First-principles data

The band of the O-H stretch of weakly hydrogen-bonded OH bonded to Si (3 modes per cell) at the reacting site after the step O-SiMe3* + Si2Cl6 → O-Si(SiCl3)Cl2* + SiMe3Cl (earlier: SiMe3(NMe2) binds at O-H and loses NMe2 as HNMe2; SiCl3 = trichlorosilyl) on OH-terminated α-cristobalite SiO₂(101) with 4.9 single Si-OH groups per nm² (cell area 1.6 nm²) was studied in rev-vdW-DF2 (remark: the product may have lower forms), where its mean internuclear distance r of the bonds taking part in the stretch equals 0.976 angstrom.